## amorphous InGaZnO₄ (a-InGaZnO₄), In atom (bonded to 5 O at 2.01 to 2.18 Å), quenched sample no. 1, free of defects
HSE06 on r2SCAN geometries results
remark: such values missed their lab check, which had only other elements; a learned potential made the glass
C_Q(¹¹⁵In): -201 MHz